Within r2SCAN+rVV10, Au$_{10}$Se$_{15}$S$_{7}$O$_{21}$ in P1, triclinic (treated as non-magnetic) is found to have an average volume per atom of 18.2 A^3/atom.
Within DFT-r2SCAN, La$_{6}$O$_{10}$ in C2/m, monoclinic is found to have an average volume per atom of 16.4 A^3/atom.
Within DFT-r2SCAN, WY$_{3}$N$_{5}$ in P4/nmm, tetragonal is found to have an average volume per atom of 15.4 A^3/atom.
InCu$_{5}$O$_{4}$ in I222, orthorhombic was studied in DFT-r2SCAN, where its average volume per atom equals 13.7 A^3/atom.
RuGdRbH$_{6}$ in F-43m, cubic was studied in DFT-r2SCAN, where its average volume per atom equals 11.8 A^3/atom.
Within r2SCAN+rVV10, ZrNi$_{2}$CN$_{4}$ in Pmm2, orthorhombic is found to have an average volume per atom of 15.3 A^3/atom.
NbTiY in Pm, monoclinic was studied in DFT-r2SCAN, where its average volume per atom equals 22.5 A^3/atom.
Ga$_{7}$B$_{3}$ in Fm-3, cubic was studied in DFT-r2SCAN, where its average volume per atom equals 15.6 A^3/atom.
Mo2CoAs3 in P63/mmc was studied in r2SCAN+rVV10, where its average volume per atom equals 15.2 A^3/atom.
Ba$_{5}$GeN$_{2}$ in Pmmn, orthorhombic was studied in r2SCAN+rVV10, where its average volume per atom equals 29.6 A^3/atom.
Within DFT-r2SCAN, IrLuO$_{4}$ in Pnnm, orthorhombic is found to have an average volume per atom of 13.0 A^3/atom.
TbH$_{3}$ in P2$_{1}$3, cubic was studied in DFT-r2SCAN, where its average volume per atom equals 8.9 A^3/atom.
ZnAg$_{3}$ in Fm-3m, cubic (treated as non-magnetic) was studied in r2SCAN+rVV10, where its average volume per atom equals 16.2 A^3/atom.
Ti3CoN in Pm-3m was studied in DFT-r2SCAN, where its average volume per atom equals 13.3 A^3/atom.
AgGeTe2 in C2/m was studied in r2SCAN+rVV10, where its average volume per atom equals 29.2 A^3/atom.
OsTm$_{4}$TbTe$_{4}$ in Cm, monoclinic was studied in r2SCAN+rVV10, where its average volume per atom equals 28.1 A^3/atom.